Compound & Space group & Theory & Result & expt. \\
\hline
NaHg & I4/mmm & r2SCAN & ΔHf -0.3 eV per atom & NaHg (Cmcm): formation enthalpy = -0.221 eV/atom (298 K) \\
ScMgH4 & R-3m & PBEsol & electrical resistivity at 300 K 19 μΩ cm & - \\